crystal & symmetry & case & functional & remark & result \\
\hline
cubic In₂O₃ & - & F-Mg pair (F_O–Mg_In), charge +1, spin 1/2, on the In site with 6 O at a mean 2.18 Å, about C1 symmetry, nucleus: O with 2 In at 2.19 to 2.29 Å and 1 Mg at 2.22 Å, with the most spin & PBEsol on HSE06 geometries & - & a_iso(¹⁷O) -21.4 MHz; ¹⁷O dipolar hyperfine coupling T (A∥ = a_iso + 2T) -76.5 MHz; ¹⁷O C_Q -8.09 MHz; integrated spin magnetization in the atom's Voronoi volume 0.525 electrons \\
orthorhombic Si₂N₂O & No. 36 & N-vacancy pair (N_O–V_O), charge +2, spin 1/2, about Cs symmetry, nucleus: O with 2 Si at 1.61 to 1.63 Å, 5.18 Å from the atom with the most spin, mean of 2 alike & PBEsol on HSE06 geometries & - & a_iso(¹⁷O) -3.44 MHz; ¹⁷O dipolar hyperfine coupling T (A∥ = a_iso + 2T) -0.78 MHz; ¹⁷O C_Q -4.94 MHz; integrated spin magnetization in the atom's Voronoi volume 0.005 electrons \\
alpha-quartz SiO₂ & No. 154 & Mg-N pair (Mg_Si–N_O), charge 0, spin 1/2, about C1 symmetry, nucleus: O with 1 Si at 1.56 Å and 1 Mg at 1.85 Å, 2.85 Å from the atom with the most spin & r²SCAN on HSE06 geometries & in a test radical the isotropic part was over 25% off the all-electron value & a_iso(¹⁷O) -4.46 MHz; ¹⁷O dipolar hyperfine coupling T (A∥ = a_iso + 2T) -3.90 MHz \\
monoclinic ZrO₂ & No. 14 & Ge on the Zr site (Ge_Zr), charge -1, spin 1/2, about C1 symmetry, nucleus: O with 1 Ge at 1.84 Å and 2 Zr at 2.10 to 2.17 Å, 1.84 Å from the atom with the most spin & DFT-HSE06 & this charge is never the stable one & a_iso(¹⁷O) -63.2 MHz; ¹⁷O dipolar hyperfine coupling T (A∥ = a_iso + 2T) -13.0 MHz; ¹⁷O C_Q -4.67 MHz; EFG asymmetry (V_xx − V_yy)/V_zz 0.32; integrated spin magnetization in the atom's Voronoi volume 0.079 electrons; integrated s spin density inside the atomic PAW sphere 0.007 electrons \\
monoclinic InGaZnO₄ & No. 10 & F-F pair (F_O–Fᵢ), Ga and Zn ordered in rows, charge +2, spin 1, on the O site with 2 Ga and 2 Zn at a mean 1.99 Å, about C1 symmetry, nucleus: O with 1 Ga at 1.90 Å and 2 Zn at 2.00 Å, 6.61 Å from the atom with the most spin & DD-PBE0 on HSE06 geometries & the defect's images may have set the spin's place & a_iso(¹⁷O) -33.7 MHz; ¹⁷O dipolar hyperfine coupling T (A∥ = a_iso + 2T) -36.5 MHz; ¹⁷O C_Q -6.43 MHz; integrated spin magnetization in the atom's Voronoi volume 0.447 electrons \\
monoclinic HfO2 & P21/c & interstitial C, charge +3, spin 1/2, about C1 symmetry, nucleus: O with 4 Hf at 2.10 to 2.26 Å, 3.01 Å from the atom with the most spin & DFT-HSE06 & this charge is never the stable one & a_iso(¹⁷O) -5.24 MHz; ¹⁷O dipolar hyperfine coupling T (A∥ = a_iso + 2T) -2.81 MHz; ¹⁷O C_Q -0.73 MHz; EFG asymmetry (V_xx − V_yy)/V_zz 0.47; integrated spin magnetization in the atom's Voronoi volume 0.018 electrons; integrated s spin density inside the atomic PAW sphere 0.001 electrons \\
zircon-type HfSiO₄ & - & N on the O site (N_O), charge +3, spin 1, about C1 symmetry, nucleus: O with 1 Si at 1.63 Å and 2 Hf at 2.14 to 2.26 Å, 2.5 Å from the atom with the most spin & r²SCAN on HSE06 geometries & this charge is never the stable one; a lower, rearranged state exists; in a test radical the isotropic part was over 25% off the all-electron value & a_iso(¹⁷O) -10.5 MHz; ¹⁷O dipolar hyperfine coupling T (A∥ = a_iso + 2T) -5.59 MHz \\
wurtzite ZnO & No. 186 & F-vacancy pair (F_O–V_Zn), charge +1, spin 1, about Cs symmetry, nucleus: O with 3 Zn at 2.00 to 2.02 Å, with the most spin, mean of 2 alike & PBEsol on HSE06 geometries & - & a_iso(¹⁷O) -8.38 MHz; ¹⁷O dipolar hyperfine coupling T (A∥ = a_iso + 2T) -27.5 MHz; ¹⁷O C_Q -2.73 MHz; integrated spin magnetization in the atom's Voronoi volume 0.414 electrons \\